DFT results

K2LiRhCl6 [Fm-3m] by HSE06 → calculated band gap 2.89 eV
MgFeSiO4 [Imma, orthorhombic], element: Si by PBEsol, harmonic → lowest optical phonon at Γ (negative if imaginary) by PBEsol 153 cm⁻¹, highest phonon at Γ without the LO shift by PBEsol 809 cm⁻¹, lowest phonon among the waves that double the cell (negative if imaginary) by PBEsol 129 cm⁻¹, most imaginary phonon (negative, or 0 if there is none) by PBEsol 0 cm⁻¹, top of the phonon spectrum by PBEsol 866 cm⁻¹, mean phonon frequency by PBEsol 420 cm⁻¹
MnFeNiH3 [Cmmm] by r2SCAN → density 6.81 g/cm³, energy above competing phases 101 meV/atom, cohesive energy 3.27 eV/atom, states at Fermi level 0.31 per eV per atom
Zr2Fe3Si [P63/mmc, hexagonal] by r2SCAN → largest atomic moment 2.23 μB, magnetisation 0.59 T, size of the spin polarisation at Fermi level 31 %, lead of parallel spins over the best other order 5 meV per magnetic atom
Sr4GeAs4 [P-43n] by HSE06 → calculated band gap 1.42 eV
MnRhBi3 [Cmmm] by r2SCAN+rVV10 → density 10.42 g/cm³, energy above competing phases 17 meV/atom, cohesive energy 3.55 eV/atom, states at Fermi level 0.38 per eV per atom
Li12O5(O2) [Cmmm] by r2SCAN → formation energy -1.82 eV per atom
K2RuBr6 [C2/m, monoclinic] by r2SCAN+rVV10 → volume 29.4 Å³ per atom
LiRuGa2 [Fm-3m] by r2SCAN → density 7.61 g/cm³, energy above competing phases 12 meV/atom, cohesive energy 3.74 eV/atom, states at Fermi level 0.39 per eV per atom
Sc2Nb3Si4 [Pnma, orthorhombic] by r2SCAN → magnetic moment 0.00 μB per atom
LuThIr [Pnma, orthorhombic] by r2SCAN → density 13.18 g/cm³, energy above competing phases 85 meV/atom, cohesive energy 6.52 eV/atom, states at Fermi level 0.87 per eV per atom
RbTlBr3 [P-1] by HSE06 → calculated least direct gap 2.85 eV